First-principles data

When a Sbᵢ center in ordered In₀.₅Al₀.₅Sb (space group I4̄2d) is calculated with r²SCAN+rVV10 with HSE06 band edges (remark: further charges may be stable), the N_unpaired (q = +3) is 0.00, the N_unpaired (q = +1) is 0.00, the N_unpaired (q = 0) is 1 and the N_unpaired (q = -1) is 0.00.